We ran DFT (PBEsol) on Fe₂Sr₂NaN₃ [C2/c] (remark: doubtful: the gap is so narrow that the bands may be inverted) and found that its hole effective mass (harmonic mean over directions) is 0.861 mₑ.

We ran TASK on HgBaKSb [P4̄3m] and found that its hole effective mass (harmonic mean over directions) is 0.388 mₑ and its median photon energy hν for optical transitions is 2.904 eV.

When Na2ZnF4 [I4/mmm] is calculated with BLYP (remark: doubtful), the hole effective mass (harmonic mean over directions) is 1.348 mₑ.

We ran DFT (r2SCAN) on HfSn₃O₈ [C222] (on the lattice of Sn3GeO8) and found that its hole effective mass (harmonic mean over directions) is 2.021 mₑ.